## MgPbZnSe3 [P63mc], at 6 GPa
DSH results
calculated lowest direct band-gap energy E$_{dir}$: 2.201 eV

## SnTeS$_4$ [P2/m], sheared by +4.5% between the [100] and [010] axes
evGW@r2SCAN results
calculated lowest direct band-gap energy E$_{dir}$: 1.897 eV